DFT results

1. AlMe3 adsorbed on amorphous InGaZnO4 with 6.9 OH per nm², coverage 0.86 per nm², reacted: split into AlC2H6 (on O) and CH3 (on Ga), 1 Al-C bond opened: RPBE-D3//r2SCAN+rVV10 (remark: not checked against measurements; one small patch, and a learned potential made the glass; counts from the monomer, though the vapour can be largely dimers; the surface is metastable, as it has a lower form; other products may be lower) reactive adsorption energy from the gas (negative if exothermic) -2.53 eV
2. ZnEt2 adsorbed on bare wurtzite ZnO(10-10), coverage 0.54 per nm², reacted: split into ZnC2H5 (on O) and C2H5 (on Zn), 1 Zn-C bond opened: r2SCAN+rVV10 (remark: not checked against measurements; other products may be lower) reactive adsorption energy from the gas (negative if exothermic) -1.87 eV
3. hexafluorobutadiene adsorbed on Si(100)-(2×1), with one OH and one H on each dimer, and every OH on the same side of the row, coverage 0.85 per nm², reacted: split into C4F5 (on Si) and F (on Si), 1 C-F bond opened: RPBE-D3//r2SCAN+rVV10 (remark: not checked against measurements; other products may be lower) reactive adsorption energy from the gas (negative if exothermic) -2.37 eV
4. OH adsorbed on hydroxylated rutile SnO2(110), with 4.7 terminal OH and 4.7 bridging OH per nm², coverage 0.78 per nm², reacted: OH2 (with H from the surface, unbound): rev-vdW-DF2//r2SCAN+rVV10 (remark: not checked against measurements; depends on the slab's thickness; other products may be lower) reactive adsorption energy from the gas (negative if exothermic) -0.82 eV